DFT results

| formula | case | functional | normal component of the H kinetic energy after 2.08 fs [eV] | normal component of the H kinetic energy after 4.75 fs [eV] | normal component of the H kinetic energy after 8.68 fs [eV] | normal component of the H kinetic energy after 14.18 fs [eV] |
|---|---|---|---|---|---|---|
| H-terminated Si(110) (one H per surface Si) after addition of 0.8 HCl per nm² | recoil ejection of H from the surface, T = 0 K, cell area A = 1.25 nm², E_recoil = 3.875 eV, outward and ⊥ surface, outermost H bound to 1 surface Si, single trajectory | r2SCAN molecular dynamics | 2.79 | 1.35 | 0.59 | 0.30 |